Calculated properties

r²SCAN on HSE06 geometries predicts that Ga-site In next to N-site F (InGa–FN) in gallium nitride (charge +1, spin 1/2, about Cs symmetry, nucleus: F with 3 Ga at 2.06 to 2.10 Å, part of the defect, 2.56 Å from the atom with the most spin) (remark: this charge is never the stable one; in a test radical the isotropic part was over 25% off the all-electron value) has an isotropic ¹⁹F hyperfine coupling a of 1478 MHz and an axial ¹⁹F hyperfine coupling b (A∥ = a + 2b) of 108 MHz.

optB86b-vdW on r²SCAN geometries gives Cd on Au's site in Au (Fm-3m) (remark: not checked against measurements) a solution energy (against bulk Cd) of -0.55 eV.

rev-vdW-DF2 gives AlH(Me-amd)* on Al–Ru-terminated RuAl(110) (Me-amd: N,N'-dimethylacetamidinate) a net Bader charge on the adsorbate of 0.83 e, a work function change on adsorption (one adsorbate per 1.01 nm²) of -1.35 eV and a highest harmonic wavenumber of the adsorbate of 3051 cm-1.

optB88-vdW//rev-vdW-DF2 predicts that the splitting of surface-bound HCOOH into surface-bound CHOH and O on the ruthenium (10$\bar{1}$5) surface already carrying 1.8 cyclopentadienyl ligands per square nanometer (periodic surface cell of 1.69 square nanometres) (remark: the same calculation in rev-vdW-DF2 missed its lab check on clean surfaces' barriers) has an activation barrier from the adsorbed reactant of 0.78 eV and a reverse activation barrier from the separately adsorbed products of 1.65 eV.

PBE0-D3(BJ)//ωB97X-D3(BJ) predicts that SiH3N(CH3)2 + (CH3)2NNH2 → SiH3NHN(CH3)2 + HN(CH3)2 (gas-phase protonolysis) (remark: the same calculation in ωB97M-V missed its lab check on activation energies) has an activation enthalpy at 298 K (from separated reactants, singlet path) of 79.8 kJ/mol.

RPBE//r²SCAN+rVV10 gives the reaction H(surface) + 1/2 Br2(g) → Br(surface) + 1/2 H2(g) on Br-exchanged Ge(111):H (one H per top Ge atom) with 7.2 H per nm² converted to Br (in-plane supercell area: 1.25 nm2) (remark: r2SCAN+rVV10 missed its lab check on metals) a mean reaction energy (from zero up to this coverage) of -0.96 eV.

r²SCAN-D4/SMD//B3LYP-D4 gives the reaction of HCl with In(NH$_2$)$_2$(NH$_3$)–NHIn(NH$_2$)$_2$(NH$_3$) (model compound for InN) that cleaves the In–N linkage in aqueous solution (3 additional explicit water molecules, 1 M preassociated etchant, incoming ligand binds to the metal first) (remark: this method missed its lab check; the change with temperature is unreliable; the metal has fewer neighbors than in many solids, so may react far more easily than its film; the metal may hold too few waters; ωB97M-V's barriers on metals are below measured ones; forms with a further bridge, which can be much lower, were left out) a log10 of the Eyring rate per bond in s⁻¹ (80 °C, 1 mol/L of preassociated etchant) of 4.0.

LDA on r²SCAN+rVV10 geometries gives a freestanding ($\bar{1}$11)-oriented monoclinic HfO$_2$ (P21/c) thin film with a thickness of 6 cation layers (with 2 H2O taken up on each face, doped with 2 N for O and 1 O vacancy per 44 Å² cell, dopants in the middle layers) (remark: not checked against measurements) a solution energy (taking up NH3 and giving off H2O) of 3.243 eV per N.

ωB97M-V//ωB97X-D3(BJ) predicts that gaseous Ir(OH)3F3 (remark: strong spin-orbit coupling is left out) has an energy of the doublet relative to the quartet of 30.3 kJ/mol.

r²SCAN with semicore states predicts that a Zn atom (bonded to 5 O at 1.95 to 2.24 Å) in In-Ga-Zn oxide (amorphous, 5:1:6 metal atomic ratio) (non-defective cell, melt-quench realization 5) (remark: such values missed their lab check; a learned potential made the glass; the sign means little, as η is near 1) has a quadrupole coupling C_Q of ⁶⁷Zn of 25.6 MHz.

harmonic transition-state theory on rev-vdW-DF2 gives the reaction cyclo[CH(SiH3)CHCHCHCH]* → (Cp)* + SiH3* on Si-terminated Mo5Si3(110) (remark: this method missed its lab check on barriers; it probably has a faster way to split) a log10 of the forward rate constant in s⁻¹ (200 °C) of 2.3, a log10 of the forward rate constant in s⁻¹ (300 °C) of 4.4, a log10 of the forward rate constant in s⁻¹ (400 °C) of 5.8, a log10 of the backward rate constant in s⁻¹ (300 °C, per site at unit coverages) of 0.7 and a log10 of the reaction probability per collision from the gas (300 °C) of -0.2.

PBEsol ΔSCF on r²SCAN+rVV10 geometries predicts that an O atom (in HO2; bonded to H and O, and to Ti of the surface; donating an H bond to N) of reacted O3 (split into HO2 (with H from the slab, on Ti) and O (on Ti)) on TiN(111) with a complete NH monolayer at the would-be N positions (coverage = 1.08/nm2) (remark: its lab check passed, but had no case like this; an idealized termination; other products may be lower) has a core-level O 1s binding energy (from the Fermi level, calibrated to one measured line) of 532.62 eV.

GGA-PBEsol gives the band of the bend of OH bonded to Hf and two Zr (the higher in wavenumber of 2 such; one mode per cell) at the reacting site after the step O-H* + O-HfCl3* → (O)2HfCl2* + HCl (earlier: HfCl4 binds at O-H and loses Cl as HCl) on hydroxylated m-ZrO$_2$($\bar{1}$11) with 4.5 bridging OH/nm² (slab model with a cell area of 1.3 nm²) (remark: not checked against measurements; the product may have lower forms) an infrared intensity (per cell, field normal to the surface) of 57 km/mol.

r²SCAN+rVV10 predicts that monoclinic (P21/c) ZrO2 with Zn on 6.25% of the cation sites and W on 6.25% of the cation sites (stress-free, one quasi-random Zr28Zn2W2O64 cell) (remark: not checked against measurements) has a calculated band gap (counting any defect levels) of 2.90 eV.

PBEsol on r²SCAN geometries predicts that an extra Sr atom in organosilicate glass (SiCOH) with one methyl group to three Si (charge 0, mean over cells' lowest sites) (remark: not checked against measurements; the glass is a bond-switching model) has a solution energy (against bulk Sr) of -0.33 eV and a solution energy (against a free Sr atom) of -2.15 eV.

rev-vdW-DF2 predicts that SiH$_3$Cl adsorption on the Ru/Si-terminated CsCl-type RuSi(110) surface bearing 13.4 O per nm² (periodic surface cell of 0.97 square nanometres) (remark: the surface itself rearranges; the layer rearranges into a lower form than its reference; it may split as it lands; the layer has a lower arrangement that the search missed; may include a further rebuilding of the surface) has a net Bader charge on the adsorbate of 0.03 e, a work function change on adsorption of -0.19 eV and a highest harmonic wavenumber of the adsorbate of 2217 cm-1.

r²SCAN on HSE06 geometries gives a Na interstitial next to Si-site Zr (Na$_\text{i}$–Zr$_\text{Si}$) in α-quartz silica (charge 0, spin 1/2, about C1 symmetry, nucleus: Zr with 4 O at 1.97 to 2.06 Å, part of the defect and with the most spin) (remark: hardly checked against measurements for such a metal; this charge is never the stable one; much of the isotropic part may be the PAW potential's error; the isotropic part is numerically unsure by about 3 MHz; the orbital term is left out, and may be large; the isotropic part lacks core polarization; in a test radical the isotropic part was over 25% off the all-electron value) an isotropic ⁹¹Zr hyperfine coupling a of -200 MHz.

r²SCAN+rVV10//rev-vdW-DF2 gives CHC/ScSi(010) (Sc/Si-terminated, axis convention c < a < b) (remark: the same calculation in rev-vdW-DF2 missed its lab check) a formation energy (against CH4(g) and H2(g)) of 3.29 eV.

optB88-vdW//rev-vdW-DF2 predicts that HCHO* dissociation to HCO* + H* on O/Mo(110) with 10.7 O atoms/nm² (periodic surface cell of 1.12 square nanometres) (remark: the same calculation in rev-vdW-DF2 missed its lab check on clean surfaces' barriers; the layer has a lower arrangement that the search missed; any barrier to entering the layer is left out) has an energy of the transition state relative to the gas-phase reactant of -1.06 eV.

r²SCAN+rVV10 on rescaled r²SCAN geometries predicts that N bound to the C vacancy in tungsten carbide (P$\bar{6}$m2) (N coordination: 6 W + 2 C, incl. E$_f$ of the C vacancy, μ_N from N$_2$(g), μ_C from elemental C) (remark: not checked against measurements) has a solution energy (without zero-point energy) of -1.30 eV and a solution energy (with zero-point energy from r2SCAN) of -1.28 eV.

GGA-PBEsol predicts that the step along [001] on the (110) surface of Rh (Fm-3m) (unreconstructed, one layer high, from the vicinal (320) surface with terraces 6.7 Å wide, mean over the Rh atoms with 11 neighbours within 3.20 Å) has an outward displacement from the bulk site (normal to the vicinal surface) of 0.03 Å, a mean change in its bond lengths from the bulk of -0.6 % and a centre of its occupied d states (relative to the Fermi level) of -2.99 eV.

DLPNO-CCSD(T)/CBS//B3LYP-D4 plus ωB97M-V/SMD solvation gives the oxidation of SiH$_3$-H at the Si-H bond by aqueous H$_2$O$_2$ in the presence of NH$_3$ (extra explicit H2O: 3, etchant: 1 M and preassociated, oxidation: multistep) (remark: this method missed its lab check; the change with temperature is unreliable) a log10 of the Eyring rate per bond in s⁻¹ (80 °C, 1 mol/L of preassociated etchant) of -4.0.

ωB97M-V/SMD//B3LYP-D4 gives the second intermediate in the aqueous cleavage of the Si-Si bond of SiH(SiH3)2-SiH3 (a cluster model of silicon) by F⁻ (2 further explicit waters, etchant at 1 mol/L, associative path; at this point: with the bond broken and a new group on the center) a Si-Si Wiberg bond order (bond to the leaving group) of 0.07, an intrinsic atomic orbital charge on the central Si of 0.69 e, an intrinsic atomic orbital charge on the leaving Si of -0.21 e and a Si-F Wiberg bond order (new bond) of 0.54.

rev-vdW-DF2 predicts that gaseous C20H44Cl2N4Si2 (SMILES CC(C)(C)N1CCN(C(C)(C)C)[Si]1(Cl)[Si]1(Cl)N(C(C)(C)C)CCN1C(C)(C)C) (from the crystal with space group P21/c, Z = 4 per primitive cell) has a dipole moment of 2.14 D, a mean Si-Cl bond length of 2.128 Å, a mean Si-N bond length of 1.733 Å and a mean Si-Si bond length of 2.417 Å.

rev-vdW-DF2 predicts that a bilayer of GaSe-type GaInS2 (S-Ga-In-S from the bottom) on PtSe2 in AbC BaaB stacking (sites lettered from the bottom, anions in capitals, strained to a common lattice) (remark: not checked against measurements) has a calculated band gap of 1.23 eV.

LAK on r²SCAN geometries predicts that an O atom (bonded to 2 In and 2 Ga; 3.28 Å from the defect) at interstitial H (charge -1; as a hydroxyl; nearest metals Ga at 2.3 Å, Ga at 2.6 Å, In at 2.6 Å, In at 2.9 Å and Ga at 3.1 Å) in a-InGaO (In:Ga = 1:1) (remark: such values missed their lab check; a learned potential made the glass; metals trap two of the electrons, and in HSE06 such forms are almost never as stable as charge +1; includes a lasting rearrangement of the glass) has a quadrupole coupling C_Q of ¹⁷O of -3.17 MHz.

r²SCAN molecular dynamics gives the recoil ejection of H from the surface of β-Si$_3$N$_4$(0001) slab with 6.0 F atoms and 6.0 NH groups per nm² (kick 25° from the outward normal at a random open azimuth to the H atom, which has 1 H-N bond to the surface and lies 0.45 Å below the highest atom, 1.50 nm² cell at 0 K, one trajectory after a recoil of 5.845 eV) a rise of the H (at 2.02 fs) of 0.55 Å, a rise of the H (at 5.49 fs) of 1.04 Å, a rise of the H (at 42.12 fs) of 1.52 Å, a rise of the H (at 49.06 fs) of 2.05 Å, a rise of the H (at 54.45 fs) of 2.51 Å and a rise of the H (at 60.73 fs) of 3.03 Å.

PBEsol on rescaled r²SCAN geometries predicts that an additional H atom in a-W$_{64}$B$_{20}$N$_{16}$ (averaged over supercells, no ZPE correction) (remark: not checked against measurements; for H in metallic glasses such barriers are mostly above the measured ones; a learned potential made the glass) has an activation energy of permeation (per atom, from H2 gas) of 0.68 eV and an activation energy of diffusion of 0.90 eV.

transition-state theory on r²SCAN+rVV10 predicts that the reaction GeH4(g) → GeH3* + H* (dissociative adsorption; GeH3 goes to the Ga atom and H to the P atom) at two bonded surface atoms (bare Ga and bare P) on clean GaP(110) (1.25 nm² cell) (remark: this method missed its lab check on barriers) has a log10 of the rate of crossing the barrier in s⁻¹ (from the gas at 1 Torr, per free site, 400 °C) of -2.6, a log10 of the rate of crossing the barrier in s⁻¹ (from the gas at 1 Torr, per free site, 550 °C) of -1.4, a log10 of the rate of crossing the barrier in s⁻¹ (from the gas at 1 Torr, per free site, 700 °C) of -0.5, a log10 of the rate constant of crossing the barrier in s⁻¹ (from the adsorbed state, 400 °C) of 4.1, a log10 of the rate constant of crossing the barrier in s⁻¹ (from the adsorbed state, 550 °C) of 5.7 and a log10 of the rate constant of crossing the barrier in s⁻¹ (from the adsorbed state, 700 °C) of 6.8.

DD-r²SCAN gives a vacancy on the C sublattice next to Si-site P (VC–PSi) in 4H-silicon carbide (quasi-cubic (k) C and Si sites, total magnetic moment 0 μ_B for q = +1 and 1 μ_B for q = 0, metastable configuration for q = +1) (remark: the carrier changes its orbital on the way; such barriers missed their lab check, and real ones can be far lower) a Marcus capture barrier (electron capture at charge +1) of 0.31 eV and a Marcus capture barrier (hole capture at charge 0) of 1.22 eV.

r²SCAN predicts that an O atom (bonded to 4 In; 3.58 Å from the defect) at an O vacancy (charge +2; the missing O was bonded to 2 In and 1 Ga; nearest metals In at 2.3 Å, Ga at 2.3 Å, In at 2.4 Å, Ga at 3.2 Å and In at 3.4 Å) in amorphous In-Ga oxide (In:Ga = 3:1) (remark: not checked against measurements; a learned potential made the glass; includes a lasting rearrangement of the glass; without the cell's charged background, about 0.2 eV higher per unit of positive charge; with the core hole its sign may differ) has an initial-state O 1s binding-energy shift (relative to its element's mean in the defect-free film) of -0.01 eV and an initial-state O 1s binding-energy shift (relative to the same atom without the defect) of 0.20 eV.

r²SCAN predicts that a Ga atom (bonded to 5 O; 3.53 Å from the defect) at an O vacancy holding one H (charge -1; as H on metal; the missing O was bonded to 1 In, 2 Ga and 1 Zn; nearest metals In at 1.6 Å, Ga at 2.0 Å, Ga at 2.1 Å, Zn at 2.7 Å and Ga at 3.5 Å) in amorphous In-Ga-Zn oxide (In:Ga:Zn = 2:3:1) (remark: not checked against measurements; a learned potential made the glass; it may ionize in a larger cell; metals trap two of the electrons, and in HSE06 such forms are almost never as stable as charge +1; without the cell's charged background, about 0.2 eV higher per unit of positive charge; with the core hole its sign may differ) has an initial-state Ga 1s binding-energy shift (relative to its element's mean in the defect-free film) of -0.06 eV and an initial-state Ga 1s binding-energy shift (relative to the same atom without the defect) of -0.27 eV.